MnFe2IrO6 in R3 by r2SCAN+U => ρ 7.18 g/cc, decomposition energy (negative if stable) 91 meV/atom, total density of states (TDOS) at E_F 0.30 per eV per atom